WMoS2Te2 (space group P3m1), neutral Mo-on-W antisite, 24-atom cell, from the pure elements by DFT (r2SCAN) (remark: doubtful: it includes the strain energy of another functional's geometry) -> formation energy E_f -0.5 eV
Pb2SSe (space group P4/mmm), neutral S-site vacancy (VS), 32-atom cell, from the pure elements by MACE-MPA-0 (machine-learned potential) -> formation energy E_f 2.0 eV
C15 NbCr2, neutral antisite Nb on the Cr sublattice (NbCr), 24-atom cell, Cr-rich by PET-OMat-S (machine-learned potential) -> formation energy E_f 0.9 eV
yttrium indium nitride Y3InN4 (space group Cmmm), neutral O at an interstitial site (O_i), 32-atom cell, from the pure elements by DFT-PBEsol -> formation energy E_f -0.4 eV